Computed values

## V2O5 [Cc]
r2SCAN meta-GGA results
largest squared coupling factor of the longitudinal thickness mode: 14.9 %
maximum longitudinal piezoelectric strain coefficient: 33.9 pC/N
maximum longitudinal piezoelectric stress coefficient: 0.82 C m⁻²
max. clamped-film piezoelectric constant e31,f: 0.63 C m⁻²
maximum longitudinal piezoelectric voltage coefficient: 201.5 mV m/N
maximum energy harvesting figure of merit e31,f²/ε: 2.4 GPa

## half-Heusler TiFeSb
r2SCAN meta-GGA results
root mean square Fermi velocity: 4.15 10⁵ m/s
difference in squared plasma frequency (majority spin minus minority spin): -9.2 eV²

## ZnCo2O4 [P2/m]
r2SCAN+U results
mass per unit volume: 6.18 g/cc
formation energy ΔEcp relative to the most competing phases: 178 meV atom⁻¹

## LiCaTl [P-6m2]
r2SCAN meta-GGA results
calculated E_gap: 0.00 eV

## ScTh2Te4 [C2/m]
r2SCAN+rVV10 results
total magnetic moment per atom: 0.13 μB/atom

## B3 BeS, carriers: holes
a thermal average over PBEsol's bands (fitted to HSE06's, with spin-orbit coupling) results
conductivity effective mass of holes from the HSE06 band structure: 0.780 m₀

## CaBeI4 [Pmn21]
r2SCAN+rVV10 results
average volume per atom: 36.6 A^3/atom

## Pd2PbBi [P-6m2]
r2SCAN meta-GGA results
formation energy from the elements: -0.29 eV/atom

## ICl [Cmcm]
HSE06 hybrid DFT results
calculated Eg (direct): 2.46 eV

## Bi(NH2)Se [Immm]
r2SCAN with independent particles and optB86b-vdW's gap results
IPA optical dielectric constant: 19.20

## CsInSnTe4 [I-4]
r2SCAN meta-GGA results
remark: without LO-TO splitting
highest-frequency Γ mode without LO–TO splitting: 205 cm-1

## Mg3CuZn5 [P-3m1], compare: elements
BEEF-vdW results
formation energy calculated with the BEEF-vdW functional: -0.142 eV/atom
BEEF-vdW ensemble spread in E_form: 0.025 eV/atom